DFT results

C14H10O6U [C2/m] by r²SCAN+rVV10 and r²SCAN -> frequency of the most intense IR-active phonon 1493 1/cm, intensity of the strongest IR band 3337 km/mol, total infrared intensity 11173 km/mol, max. polar LO freq. 3208 1/cm